{"formula": "ZnSe/ZnSSe (Se content 25%) interface on ZnS0.5Se0.5(001)", "xc": "HSE06 with spin–orbit coupling", "conduction band discontinuity ΔE_c (positive if higher in ZnS0.75Se0.25) [eV]": 0.107, "valence band discontinuity ΔE_v (positive if higher in ZnSe) [eV]": 0.499, "theoretical band gap of ZnSe [eV]": 2.33, "theoretical band gap of ZnS0.75Se0.25 [eV]": 2.93}
{"formula": "Hg0.4375Cd0.5625Se0.8125Te0.1875/ZnTe interface on GaSb(001)", "xc": "HSE06 with spin–orbit coupling", "conduction band discontinuity ΔE_c (positive if higher in ZnTe) [eV]": 1.74, "valence band discontinuity ΔE_v (positive if higher in Hg0.4375Cd0.5625Se0.8125Te0.1875) [eV]": -0.262, "theoretical band gap of Hg0.4375Cd0.5625Se0.8125Te0.1875 [eV]": 0.483, "theoretical band gap of ZnTe [eV]": 1.96}
{"formula": "Si0.96875Ge0.03125/Ge on Si0.96875Ge0.03125(110)", "xc": "HSE06 with spin–orbit coupling", "conduction band discontinuity ΔE_c (positive if higher in Ge) [eV]": 0.156, "valence band discontinuity ΔE_v (positive if higher in Si0.96875Ge0.03125) [eV]": -1.06, "theoretical band gap of Si0.96875Ge0.03125 [eV]": 1.11, "theoretical band gap of Ge [eV]": 0.209}
{"formula": "GaAs/In0.25Al0.0625Ga0.6875As0.8125Sb0.1875 interface on GaAs(001)", "xc": "HSE06 with spin–orbit coupling", "conduction band discontinuity ΔE_c (positive if higher in In0.25Al0.0625Ga0.6875As0.8125Sb0.1875) [eV]": -0.127, "valence band discontinuity ΔE_v (positive if higher in GaAs) [eV]": -0.366, "theoretical band gap of GaAs [eV]": 1.30, "theoretical band gap of In0.25Al0.0625Ga0.6875As0.8125Sb0.1875 [eV]": 0.811}